| crystal | case | method | remark | result |
|---|---|---|---|---|
| germanium vacancy (V_Ge) in the vicinity of the Ge(001)-GeO2 interface | 3.5 Å into the Ge from interface 1, at a site bonded to 4 Ge | HSE | one site in one model; one charge is only metastable; a nearby site is lower; a lower state of another sort isn't counted; not converged with the cell's size; this method missed its lab check | E − Ev of Ge for the vertical +1 → 0 transition -0.04 eV; relaxation energy after the vertical transition from charge +1 to 0 0.33 eV; configuration coordinate displacement ΔQ for the +1/0 transition 4.7 amu^½ Å |
| interstitial H near the Ge(001)/HfO2 interface | 1.2 Å into the Ge from interface 2, the lower (001) face of Ge against HfO2, bonded to 1 O at charge +1, bonded to 1 O at charge -1 | HSE | one site in one model; one charge is only metastable; includes a wider rearrangement of the stack; its depth differs with its charge; this method missed its lab check; includes rebonding | E − Ev of Ge for the vertical 0 → +1 transition 0.01 eV; relaxation energy after the vertical transition from charge 0 to +1 0.94 eV; configuration coordinate displacement ΔQ for the +1/0 transition 24.2 amu^½ Å |
| interstitial H near the Ge(001)/SiO2 interface | 1.0 Å into the amorphous SiO2 from interface 2, bonded to 1 O at charge +1, bonded to 1 Ge at charge -1 | HSE | one site in one model; one charge is only metastable; the H stays a proton, with its electrons on the stack's own atoms; this method missed its lab check; includes rebonding | E − Ev of Ge for the vertical 0 → +1 transition 0.13 eV; relaxation energy after the vertical transition from charge 0 to +1 0.71 eV; configuration coordinate displacement ΔQ for the +1/0 transition 6.0 amu^½ Å |